DFT results

isolated Mo adatom on W(110) with 25% Co in the top layer / r2SCAN+rVV10 (remark: not checked against measurements; the added element's arrangement is assumed) / adatom migration barrier for hopping in the most favourable direction: 1.037 eV / adatom–surface atom exchange barrier, E<sub>ex</sub>: 2.042 eV
Si-terminated CoSi<sub>2</sub>(111) with one Si atom in the surface plane replaced by Mo, Mo relaxes off the site / rev-vdW-DF2 (remark: this method missed its lab check on pure metals; the thin clean slab is slightly more stable with its upper planes slid) / formation energy of substitutional Mo on the Si site (referenced to the elemental solids): 1.02 eV / segregation energy ΔE<sub>seg</sub> referenced to a like site 6.1 Å beneath the surface (negative values favour this site): 0.50 eV
polar orthorhombic (Pca21) HfO2 with Ta on 12.5% of the cation sites and N on 6.25% of the anion sites, stress-free, one quasi-random Hf28Ta4O60N4 cell, uniform polarization reversal with oxygen crossing the cation planes, through Pbcm / HSE06 on r2SCAN+rVV10 geometries (remark: not checked against measurements) / ferroelectric switching energy barrier: 174.9 meV per formula unit
β-Si<sub>3</sub>N<sub>4</sub>(0001) functionalized with 6.0 NH<sub>2</sub> and 6.0 NH per square nanometer, reaction N-SiH3* + N → N-SiH2* + NH (hydrogen abstraction by a radical; following N-H* + SiH3(NiPr2) → N-SiH3* + HNiPr2; the grafted Si is bonded to one NH of the surface), 1.50 nm² cell / rev-vdW-DF2//r2SCAN+rVV10 (remark: not checked against measurements; no other adsorption site was searched) / pre-reaction adsorption energy (negative = energetically favorable): -0.15 eV
amorphous In-Ga-Zn oxide (In:Ga:Zn = 1:3:2), O atom (bonded to 2 Ga and 1 Zn; 2.90 Å from the defect) at interstitial H (charge +1; as a hydroxyl; nearest metals Ga at 2.3 Å, Zn at 2.4 Å, Ga at 3.3 Å, Zn at 3.3 Å and Zn at 3.4 Å) / LAK on r2SCAN geometries (remark: such values missed their lab check; a learned potential made the glass) / nuclear quadrupole coupling constant C_Q of ¹⁷O: 5.82 MHz
MgO, technetium substituting for magnesium, in its lowest form at each charge / DFT-HSE06 (remark: the supercell may bias an open shell's anisotropy; not checked against measurements) / E<sub>f</sub>(strained) − E<sub>f</sub>(unstrained) for q = +2 at E<sub>F</sub> = E<sub>VBM</sub>, hydrostatic ΔV/V<sub>0</sub> = -1.5%: 82 meV / E<sub>f</sub>(strained) − E<sub>f</sub>(unstrained) for q = +2 at E<sub>F</sub> = E<sub>VBM</sub>, hydrostatic ΔV/V<sub>0</sub> = +1.5%: -78 meV / strain-induced change in formation energy of the defect in charge state +2 with the Fermi level at the valence band maximum, most favourable orientation, (001) biaxial strain of -2%: 254 meV / strain-induced change in formation energy of the defect in charge state +2 with the Fermi level at the valence band maximum, most favourable orientation, (001) biaxial strain of +2%: -88 meV / change in defect formation energy at -1% strain under uniaxial stress along [110] for charge state +2, most favorable orientation, Fermi level at the VBM: 100 meV / change in defect formation energy at +1% strain under uniaxial stress along [110] for charge state +2, most favorable orientation, Fermi level at the VBM: 56 meV
α-quartz GeO<sub>2</sub>, vacancy–chlorine defect pair (V<sub>O</sub>–Cl<sub>O</sub>), in the lowest form on its migration path / DFT-r2SCAN (remark: a rival form or path lies close; not checked against measurements) / min eig(P<sub>ij</sub>), elastic dipole tensor, q = +1, E<sub>F</sub> − E<sub>VBM</sub> = 0 (positive for expansion): -3.2 eV / intermediate principal double-force moment of the defect (elastic dipole, positive = expansive), charge +1, Fermi level at the top of the valence band: 0.9 eV / most positive principal value of the elastic dipole tensor for charge state +1, Fermi level pinned at the VBM (positive for an expansive defect): 3.6 eV
gas-phase reaction Ge(OiPr)4 + HF → GeF(OiPr)3 + iPrOH / transition-state theory on r2SCAN-D4//PBE0-D3(BJ) (remark: not checked against measurements; the barrier from the reactants' complex may be much higher) / log10 of the rate per molecule in s⁻¹ at a co-reactant partial pressure of 100 Pa and 200 °C: 1.7 / log10 of the rate per molecule in s⁻¹ at a co-reactant partial pressure of 100 Pa and 300 °C: 1.9 / log10 of the rate per molecule in s⁻¹ at a co-reactant partial pressure of 100 Pa and 400 °C: 2.0
isolated neutral Xe–Ir diatomic system, lowest electronic state found / scalar-relativistic r2SCAN / HOMO energy at 0.9 Å: -1.87 eV / HOMO energy at 1 Å: -2.61 eV / HOMO energy at 1.1 Å: -4.46 eV / HOMO energy at 1.2 Å: -5.79 eV / HOMO energy at 1.3 Å: -5.22 eV / HOMO energy at 1.4 Å: -5.00 eV
SiO<sub>2</sub>/Ge(001), O atom (bonded to 1 Si at 1.60 Å and 1 Ge at 1.76 Å with an angle of 149°; 0.4 Å into the amorphous SiO2 from the interface) in a stack / PBEsol ΔSCF on HSE06 geometries (remark: atoms' shifts narrowly missed their lab check; one small model of the interface) / oxygen 1s binding energy minus its average over the interior of the amorphous SiO<sub>2</sub> layer: -1.15 eV / initial-state O 1s CLS (vs. a-SiO<sub>2</sub> interior average): 0.00 eV / O 1s binding-energy shift due to final-state effects (reference: average line inside the amorphous SiO<sub>2</sub> film): -1.15 eV
a-HfO<sub>2</sub> slab with 6.7 surface OH per nm², reaction O-H* + Hf(NMe2)4 → O-Hf(NMe2)3* + HNMe2 (Hf(NMe2)4 = tetrakis(dimethylamido)hafnium) at a full inhibitor layer of aniline (bound by aniline + OH* → C6H6N* + H2O; 4.2 per nm²), less one molecule per cell,, 1.19 nm² cell / ωB97M-V//r2SCAN+rVV10 (remark: not checked against measurements; a surface atom is drawn up, over an unknown barrier; an unconfirmed saddle; one patch of a glass that a learned potential made) / E<sub>TS</sub> relative to the separated reactants: 0.21 eV / E<sub>TS</sub> − E<sub>IS</sub>, with the adsorbed state as initial state (IS): 1.31 eV / ΔE‡ shift of the TS level by the inhibitor (inhibited − uninhibited, best site on each): 2.34 eV
anatase TiO<sub>2</sub> (space group I4<sub>1</sub>/amd), nitrogen–magnesium defect pair (N<sub>O</sub>–Mg<sub>Ti</sub>), in its lowest form at each charge / DFT-HSE06 (remark: an unsure charge correction; the pair may not be bound; the supercell may bias an open shell's anisotropy; not checked against measurements) / Fermi level above E<sub>V</sub> at which the stable charge state changes between 0 and -3, for a hydrostatic volume change of +1.5%: 2.487 eV / (0/-3) charge transition level above the VBM at +2% biaxial strain in the (001) plane: 2.382 eV / thermodynamic transition level (0/-3) relative to the valence band maximum, uniaxial stress along [100] giving +1% strain, energetically preferred orientation: 2.458 eV
gaseous AuMe(N2), name: (dinitrogen)(methyl)gold / ωB97X-D3(BJ) / Hirshfeld charge on Au: 0.14 e / q<sub>Hirshfeld</sub>(CH₃): -0.22 e / Hirshfeld charge on the dinitrogen ligand: 0.08 e
InGaZnO<sub>4</sub> (amorphous, low density, 5.53 g/cm³), Ga atom (bonded to 4 O; to 5 O without the defect; 2.22 Å from the defect) at an O vacancy (charge 0; the missing O was bonded to 3 In and 1 Ga; nearest metals In at 2.2 Å, Ga at 2.2 Å, In at 2.4 Å, In at 2.8 Å and In at 3.0 Å) / LAK on r2SCAN geometries (remark: such values missed their lab check; a learned potential made the glass) / quadrupole interaction constant C_Q of the ⁷¹Ga nucleus: 12.5 MHz
appearance of H⁺ from gaseous PHF under electron impact (co-products: PF + 2 e⁻) / r2SCAN-D4//ωB97X-D3(BJ) (remark: not checked against measurements) / thermodynamic energy threshold E<sub>thr</sub> at 0 K: 16.63 eV
bare Pt(111), one impact of a neutral 4 eV Xe atom, incident at 45° from the normal, on a line that passes 0.97 Å from Pt at the top and 1.34 Å from Pt at the top, slab at 0 K, depths below the host's highest atom, negative above it / r2SCAN molecular dynamics (remark: one trajectory, not a mean) / projectile's kinetic energy 1.3 fs into the simulation: 4.06 eV / projectile's kinetic energy 27.2 fs into the simulation: 4.10 eV / projectile's kinetic energy 53.6 fs into the simulation: 4.13 eV / projectile's kinetic energy 80.1 fs into the simulation: 4.05 eV / projectile's kinetic energy 107.2 fs into the simulation: 3.53 eV / projectile's kinetic energy 136.8 fs into the simulation: 2.57 eV
alpha-quartz SiO<sub>2</sub>(0001) bearing 9.7 geminal silanol groups per square nanometer, C atom (in C12H33HfN4; bonded to 2 H, N and C; C-N 1.45 Å, C-C 1.53 Å; one of 3 alike) of reacted Hf(NEtMe)4 (turned into C12H33HfN4 (with H from the slab, on O)), coverage 0.70 per nm² / r2SCAN+rVV10 (remark: other products may be lower) / length of the shortest carbon–hydrogen bond: 1.09 angstrom / longest C-H bond distance: 1.10 angstrom / height h above the top non-H atom of the adsorbate-free slab: 5.5 angstrom
clean (0001) surface of ruthenium, (cyclopentadienyl)tris(dimethylamido)hafnium adsorbed on a full inhibitor layer of 3-hexyne (bound by hexyne → C6H9* + ½ H2; 3.2 per nm²), 1.57 nm² cell / transition-state theory on rev-vdW-DF2//r2SCAN+rVV10 (remark: not checked against measurements; with estimated vibrations) / log10 k<sub>des</sub> (k<sub>des</sub> in s⁻¹) for desorption of the intact molecule at 150 °C: 11.8
isolated neutral Na–Cu diatomic system, lowest electronic state found, spin-unrestricted / scalar-relativistic r2SCAN / S² expectation value at an internuclear distance of 1.6 Å: 0.00 / S² expectation value at an internuclear distance of 1.8 Å: 0.00 / S² expectation value at an internuclear distance of 2 Å: 0.00 / S² expectation value at an internuclear distance of 2.2 Å: 0.00
the reaction Pt(PF3)4(g) + SiH3N(CH3)2(g) → PtSi(s) + HN(CH3)2(g) + 4 PF3(g) + H2(g) / CCSD(T) with measured sublimation enthalpies and rev-vdW-DF2's formation energy of the solid / ΔH<sub>rxn</sub>(298 K): 0.45 eV
clean (111) surface of copper, MoCl5 adsorbed on a full inhibitor layer of butylphosphonic acid (bound by BuPO3H2 → PC4H10O3* + ½ H2; 5.4 per nm²), less one molecule per cell,, 1.48 nm² cell / r2SCAN+rVV10 (remark: not checked against measurements; the adsorbed precursor is ionized, so this holds only at about one per cell; the reference layer relaxed to a lower form) / ΔE<sub>ads</sub> for the molecularly adsorbed state (negative = stable): -1.43 eV
gaseous MoCl3(NEtMe)⁺, cation of: trichloro(ethylmethylamido)molybdenum / ωB97M-V//ωB97X-D3(BJ) / GS spin multiplicity: 2
monoclinic ZrO<sub>2</sub>, space group P21/c, doped with strontium (6.25% of cation sites) and containing 3.12% compensating oxygen vacancies, clamped to the polar phase's (001) plane at -2% biaxial strain, in its own lowest orientation, one quasi-random Zr30Sr2O62 cell / r2SCAN+rVV10 / ⟨Z*⟩ of Sr: 2.69 e / ⟨Z*⟩ of Zr: 5.25 e / ⟨Z*⟩ of O: -2.63 e
gas-phase protolytic ligand exchange between TiI₄ and (CH₃)₃CNH₂ forming Ti((CH₃)₃CNH)I3 and HI / r2SCAN-D4//ωB97X-D3(BJ) (remark: the same calculation in ωB97M-V missed its lab check on transition metals' reaction enthalpies) / reaction enthalpy ΔH<sub>r</sub> (298 K): 33.8 kJ/mol
SrNi4Sn2 (space group I4/mcm), r2SCAN structure / DFT-r2SCAN / Sharvin conductance per unit area through the (001) plane: 0.598 ×10¹⁵ S/m² / Sharvin conductance per unit area through the (100) plane: 0.411 ×10¹⁵ S/m² / Sharvin conductance per unit area through the (110) plane: 0.407 ×10¹⁵ S/m² / Sharvin conductance per unit area through the (101) plane: 0.560 ×10¹⁵ S/m² / Sharvin conductance per unit area through the (111) plane: 0.515 ×10¹⁵ S/m²
gas-phase reaction Hf(N(CH3)2)3Cp + SiH3NHSiH3 → Hf(N(SiH3)2)(N(CH3)2)2Cp + HN(CH3)2, second reactant: a molecular model of an imide bridge; surface modeled: silicon nitride / ωB97M-V//ωB97X-D3(BJ) / quantum tunnelling correction factor at 100 °C from the Eckart model for the highest transition state: 1.9 / quantum tunnelling correction factor at 200 °C from the Eckart model for the highest transition state: 1.5 / quantum tunnelling correction factor at 300 °C from the Eckart model for the highest transition state: 1.3 / quantum tunnelling correction factor at 400 °C from the Eckart model for the highest transition state: 1.2
gaseous Rh(CH2CHCH2)(SiH3)2(CO)2 / ωB97X-D3(BJ) / μ<sub>tot</sub>: 3.28 D
ionizing electron–MoBr<sub>2</sub>(CO) collision producing MoBr<sub>2</sub> + CO⁺ + 2e in the gas phase / ωB97M-V//ωB97X-D3(BJ) (remark: not checked against measurements) / thermodynamic energy threshold E<sub>thr</sub> at 0 K: 15.24 eV
[Co(CH<sub>2</sub>N<sub>5</sub>)(H<sub>2</sub>O)<sub>5</sub>]²⁺ dissolved in water, octahedral, quintet, ligand bound by 1 ring N; ligand, in any protonation state: 5-aminotetrazolate / B3LYP-D4/C-PCM with no outer waters (remark: a ligand is largely a radical, so the oxidation state is only formal) / bond length d(Co–N) to the ligand's ring donor atom: 2.127 angstrom / min. Co–water bond length: 2.099 angstrom / d<sub>max</sub>(Co–OH2): 2.169 angstrom
an isolated pair of neutral Mo and Os atoms, lowest electronic state found, head-on collision, by centre-of-mass energy / scalar-relativistic Hartree-Fock (remark: not checked against measurements; lacks spin-orbit coupling, which matters here) / apsis of the collision at 3 eV: 1.975 angstrom / apsis of the collision at 10 eV: 1.651 angstrom / apsis of the collision at 30 eV: 1.413 angstrom / apsis of the collision at 100 eV: 1.169 angstrom
BCl<sub>3</sub>/fluorinated rutile-SnO<sub>2</sub>(110) (F_t 4.7 nm⁻², F_br 4.7 nm⁻²), coverage 0.78 per nm², intact / r2SCAN+rVV10 (remark: at best metastable, as a reacted form is lower in r2SCAN+rVV10) / closest nonbonded contact between adsorbate B and surface F: 2.72 angstrom / largest change in B–Cl bond distance upon adsorption: 0.009 angstrom
[Al(C<sub>6</sub>H<sub>16</sub>NO<sub>3</sub>)(OH)(H<sub>2</sub>O)<sub>4</sub>]3+ in water, octahedral, singlet, ligand bound by 1 alcohol OH, protonated at alcohol O ×2, amine N and coordinated alcohol O; ligand, in any protonation state: triethanolamine / B3LYP-D4/C-PCM with no outer waters / bond length from Al to the ligand's alcohol OH: 1.988 Å / length of the Al–O(H) bond: 1.788 angstrom / min. Al–water bond length: 1.900 angstrom / d<sub>max</sub>(Al–OH2): 1.952 angstrom